Ti2FePd9 (P4/mmm) (+1.5% shear strain between [001] and [100]) was studied in CHGNet 0.3.0 (machine-learned potential), where its strain energy equals 0.498 meV atom⁻¹ and its tangential stress equals 0.704 GPa. Within HSE, NbCu3Al2 (P63/mmc) is found to have a V/N of 13.9 Å3/atom. Within rev-vdW-DF2, Cu₂MoTe₄ (I4̄2m) is found to have a V/N of 27.3 Å3/atom. Within r²SCAN, NiPdIn₂ (Pmmm) (P4/mmm ordered phase) is found to have an a-axis lattice constant of 3.253 Å, a b of 4.490 Å, a lattice constant c of 13.46 Å, a crystal density of 10.01 g/cc and a mean NN distance of 2.771 Å. Within HSE, AuAg (P4/nmm) (remark: doubtful: it includes the strain energy of another functional's geometry) is found to have a ΔE relative to P21/m of 41.21 meV atom⁻¹. Within LDA+U+SOC, CaLa₂Zn₆ (P6/mmm) is found to have an average DOS within approximately ±0.2 eV of the Fermi level of 0.742 states/eV per atom. Within PET-MAD-S 1.6 (machine-learned potential), ThCr2Si2-type BaRh2As2 (I4/mmm) (-1% uniaxial strain along [001]) is found to have a V/N of 21.4 Å3/atom. BaSrSc₄O₈ (P3̄1m) (at the lattice parameters of BaSrAl₄O₈) was studied in GGA-PBEsol, where its calculated minimum direct band gap equals 4.503 eV. Within HSE, W₃C (Pnma) (at the lattice parameters of Cr₃C) is found to have a calculated band gap of 0.00 eV. InBiSe₂ (Pm) was studied in r²SCAN, where its average DOS within approximately ±0.4 eV of the Fermi level equals 0.364 states/eV per atom and its relative energy vs. the R3m ordering with 40% heteroatomic pairs equals 74.73 meV atom⁻¹. IrBO₃ (R3̄c) was studied in HSE (remark: doubtful: it includes the strain energy of another functional's geometry), where its heat of formation equals -1.60 eV/atom. V3Ta2Al (P4/mmm) was studied in r²SCAN, where its heat of formation equals -0.09 eV/atom.